Simulation summary

1. Hf in the symmetric tilt Σ3(112)/[1-10] GB of fcc Cu, Cu substitutional site, 1.1 Å off the boundary plane, 1 solute/0.63 nm²: r2SCAN (remark: this method missed its lab check) E_seg relative to a substitutional site in bulk Cu (negative if bound) 0.08 eV